Calculated properties

reaction Al(CH3)Cl2* → AlCl2* + CH3* on Al/Cu-terminated η2-CuAl(001) (axes b < c < a) | optB88-vdW//rev-vdW-DF2 (remark: this method puts whole depositions too far uphill) | reaction energy for separately adsorbed reactants and products 0.28 eV
the reaction Rh(MeCp)(chd)* → Rh(cyclo[C(CH2)CHCHCHCH])(chd)* + H* on Rh(100), chd: 1,3-cyclohexadiene | r2SCAN+rVV10//rev-vdW-DF2 (remark: this method puts whole depositions too far uphill; an adsorbed state has a lower form, perhaps behind a barrier; an adsorbate's ring lies on the surface, and has nearly left its metal) | reaction energy for separately adsorbed reactants and products -3.48 eV
surface reaction Co(CH<sub>2</sub>CHCH<sub>2</sub>)(CO)<sub>3</sub>_ads → Co(CH<sub>2</sub>CHCH<sub>2</sub>)(CO)<sub>2</sub>_ads + CO_ads over Co(0001) | optB88-vdW//rev-vdW-DF2 (remark: this method puts whole depositions too far uphill; a ligand is bound by another atom than usual) | reaction energy for separately adsorbed reactants and products -0.48 eV
CCHCHCHC* dissociation to CCHCHCC* and H* on the Al/Co-terminated CoAl(110) surface at a preadsorbed Al coverage of 13.2 nm⁻², 0.91 nm² cell | RPBE//rev-vdW-DF2 (remark: not checked against measurements; the surface itself rearranges) | reaction energy for separately adsorbed reactants and products 0.45 eV
(100) surface of Si<sub>0.5</sub>Ge<sub>0.5</sub> in the 2×1 reconstruction with one F at each end of every dimer, etch step H(g) → H (on the site's neighbour Si), with the surface's Si-Si parted (the first reaction of H• near the Ge-Si back bond of (*Ge)(*Si)(*SiF)GeF), near the site: one Si that starts bonded to Si at 2.34, Si at 2.37, Si at 2.37 and Ge at 2.40 Å, 1.22 nm² cell | rev-vdW-DF2//r2SCAN+rVV10 (remark: not checked against measurements; one random arrangement of the alloy) | E<sub>rxn</sub> (product minus isolated reactants) -1.15 eV
reaction HfH(cyclo[CCHCHCHCH])* → Hf(cyclo[CCHCHCHCH])* + H* on Hf/N-terminated HfN(100) | optB88-vdW//rev-vdW-DF2 (remark: this method puts whole depositions too far uphill) | reaction energy for separately adsorbed reactants and products 0.93 eV
reaction Ni(tmeda)Cl2* + Al* → Ni(tmeda)Cl* + AlCl* on Al-terminated Ni2Al3(10-11), tmeda: tetramethylethylenediamine | RPBE//rev-vdW-DF2 (remark: this method puts whole depositions too far uphill) | reaction energy for separately adsorbed reactants and products -0.71 eV
amorphous InGaZnO<sub>4</sub> with 6.9 OH/nm², reaction O-H* + O-SiH2I* → (O)2SiH2* + HI (later ligand exchange; following O-H* + SiH2I2 → O-SiH2I* + HI; the grafted Si is bonded to one O of the surface), 1.16 nm² cell | HSE06-D3(BJ)//r2SCAN+rVV10 (remark: not checked against measurements; one patch of a glass that a learned potential made) | reaction energy to the separated products 0.52 eV | ΔE<sub>r</sub> to the adsorbed product state, prior to desorption 0.01 eV | E<sub>des</sub> of the gaseous product 0.51 eV
H/4H-SiC(000-1) at a coverage of one H on every surface C site, etch step (*Si)3CH + NF2(g) → (*Si)3C• + NHF2(g) (NF2• taking H), 0.98 nm² cell | HSE06-D3(BJ)//r2SCAN+rVV10 with a CCSD(T) cluster correction (remark: not checked against measurements; on the hexagonally stacked one of this polytype's two terraces) | energy of reaction for infinitely separated reactants and products 1.10 eV
reaction Al(N(CH3)2)(MeCp)* → Al(N(CH3)2)* + (MeCp)* on Al-terminated D023-ZrAl3(110) | rev-vdW-DF2 (remark: this method puts whole depositions too far uphill) | reaction energy for separately adsorbed reactants and products 0.45 eV
amorphous As2Se3, reaction As-Se + HF → As-F + H-Se of one molecule with one As-Se bond, at one 2.41 Å bond picked as typical, with the attacked As bonded to 3 Se, and the leaving Se to 2 As at an angle of 94° to the bond | PBE0-D3(BJ) on r2SCAN+rVV10 geometries (remark: the same calculation in r2SCAN+rVV10 missed its lab check on reaction energies; a learned potential made the glass) | E(product) − E(empty glass) − E(free molecule) 0.55 eV
reaction SiFCH3* → SiCH3* + F* on Si-terminated ZrSi2(021) (axes c < a < b) | optB88-vdW//rev-vdW-DF2 (remark: not checked against measurements) | reaction energy for separately adsorbed reactants and products -0.23 eV